Calculated properties

Formula & Symmetry & Method & Average Ni-site bond length (first coordination sphere) [Å] \\
\hline
ScNi$_6$C$_2$Te$_2$ & Pm, no. 6 & PBEsol & 1.864 \\
Fe3Ni5 & Pm & PBEsol & 2.538 \\